{"compound": "GaInBP3 (11-20) surface", "space_group": "P3m1, no. 156", "system": "7.5-Å-thick slab", "method": "r2SCAN meta-GGA", "electron affinity χ [eV]": 4.2}
{"compound": "Ge2Sb2Se5", "space_group": "P-3m1", "system": "sheet, 1 layer", "method": "rev-vdW-DF2", "electron affinity χ [eV]": 4.9}
{"compound": "alpha-quartz SiO2 (0001) surface", "system": "9.1-Å-thick slab", "method": "PW91", "electron affinity χ [eV]": 4.6, "experiment": "SiO2 (amorphous): electron affinity 0.9 eV (300 K, approximate)"}
{"compound": "In2CO (11-20) surface", "space_group": "P3m1, no. 156", "system": "3.7-Å-thick slab", "method": "r2SCAN meta-GGA", "electron affinity χ [eV]": 4.7}
{"compound": "ordered Hf0.5Zr0.5S2", "space_group": "C2/m, no. 12", "system": "free-standing 2D crystal, thickness 1 layer", "method": "HSE06 hybrid DFT", "electron affinity χ [eV]": 5.0}
{"compound": "AlGa2N3 (11-20) surface", "space_group": "P3m1, no. 156", "system": "9.5-Å-thick slab", "method": "r²SCAN+rVV10", "electron affinity χ [eV]": 3.9}
{"compound": "Pb2OFCl (110) surface", "space_group": "Cmme, no. 67", "system": "8.0-Å-thick slab", "method": "HSE06 hybrid DFT", "electron affinity χ [eV]": 2.7}
{"compound": "MgO", "system": "slab cut parallel to the (110) plane, about 10 Å thick, with zinc in place of the outermost magnesium", "method": "HSE06@PBE", "electron affinity χ [eV]": 4.2}
{"compound": "SnGeS2Se2", "system": "sheet", "method": "HSE06@PBE", "remark": "doubtful", "electron affinity χ [eV]": 5.3}
{"compound": "cubic SrF2", "space_group": "Fm-3m", "system": "(311) surface, 5.3 Å film", "method": "HSE06@PBE", "electron affinity χ [eV]": 1.2}
{"compound": "HfSSe", "space_group": "P3m1, no. 156", "system": "free-standing 2D crystal, thickness 1 layer", "method": "PW91", "electron affinity χ [eV]": 5.1}
{"compound": "LiSbSe2 (010) surface", "space_group": "P2_1/m, no. 11", "system": "8.6-Å-thick slab", "method": "HSE06@PBE", "electron affinity χ [eV]": 4.4}
{"compound": "ordered Cd0.5Zn0.5S (11-20) surface", "space_group": "R3m, no. 160", "system": "7.9-Å-thick slab", "method": "DFT (PBE)", "electron affinity χ [eV]": 4.0}
{"compound": "Ge2PBr", "space_group": "Pmn21", "system": "sheet, 1 layer", "method": "rev-vdW-DF2", "electron affinity χ [eV]": 4.5}
{"compound": "BiCaS2F", "space_group": "P4/nmm, no. 129", "system": "free-standing 2D crystal, thickness 1 layer", "method": "HSE06@PBE", "electron affinity χ [eV]": 4.0}
{"compound": "ordered W0.5Mo0.5Te2", "space_group": "Cm, no. 8", "system": "free-standing 2D crystal, 2L", "method": "DFT-LDA", "remark": "doubtful", "electron affinity χ [eV]": 4.0}
{"compound": "ZrHf2Se6", "space_group": "P-31m, no. 162", "system": "free-standing 2D crystal, 3L", "method": "r²SCAN+D3(BJ)-ATM", "electron affinity χ [eV]": 5.1}
{"compound": "Al2S3 (10-10) surface", "space_group": "R-3c, no. 167", "system": "5.2-Å-thick slab", "method": "r2SCAN meta-GGA", "electron affinity χ [eV]": 3.6}
{"compound": "MoSTe", "space_group": "R3m", "system": "sheet, 1 layer", "method": "HSE06 hybrid DFT", "remark": "doubtful", "electron affinity χ [eV]": 4.7}
{"compound": "W2MoS5Se", "space_group": "Cm", "system": "sheet, 1 layer", "method": "PBE+D3(BJ)", "remark": "doubtful", "electron affinity χ [eV]": 4.0}
{"compound": "Li2GeO3 (100) surface", "space_group": "Cmc2_1, no. 36", "system": "14.4-Å-thick slab", "method": "DFT (PBE)", "electron affinity χ [eV]": 2.3}
{"compound": "InGaNAs", "space_group": "P3m1", "system": "(11-20) surface, 7.5 Å film", "method": "DFT (PBEsol)", "electron affinity χ [eV]": 4.5}
{"compound": "Sn2MgO3 (010) surface", "space_group": "P2_1/m, no. 11", "system": "6.0-Å-thick slab", "method": "DFT (PBE)", "electron affinity χ [eV]": 3.1}
{"compound": "AlGaInN3 (001) surface", "space_group": "P2_1, no. 4", "system": "14.7-Å-thick slab", "method": "PBE+D3", "electron affinity χ [eV]": 4.3}
{"compound": "ZnGeN2 (11-20) surface", "space_group": "R3m, no. 160", "system": "9.7-Å-thick slab", "method": "LDA+U", "electron affinity χ [eV]": 5.5}
{"compound": "beta-Sn3N4 (0001) surface", "system": "5.2-Å-thick slab", "method": "HSE06@PBE", "electron affinity χ [eV]": 5.5}
{"compound": "Si3GeSn2 (100) surface", "space_group": "Imm2, no. 44", "system": "H-terminated 4.1 Å slab", "method": "DFT (PBEsol)", "electron affinity χ [eV]": 3.5}
{"compound": "GaInSSe", "space_group": "R3m, no. 160", "system": "free-standing 2D crystal, 3L", "method": "HSE06@PBE", "electron affinity χ [eV]": 4.5}
{"compound": "MnSeO3", "space_group": "Pnma", "system": "(100) surface, 12.0 Å film", "method": "MS2", "remark": "not the ground state", "electron affinity χ [eV]": 4.0}
{"compound": "AlIn2P3 (11-20) surface", "space_group": "P3m1, no. 156", "system": "6.2-Å-thick slab", "method": "HSE06 hybrid DFT", "electron affinity χ [eV]": 4.5}
{"compound": "GeSi2N4 (010) surface", "space_group": "P2_1/m, no. 11", "system": "7.4-Å-thick slab", "method": "HSE06@PBE", "electron affinity χ [eV]": 4.5}
{"compound": "AlBAs2", "space_group": "R3m", "system": "(11-20) surface, 9.1 Å film", "method": "DFT (PBE)", "electron affinity χ [eV]": 4.5}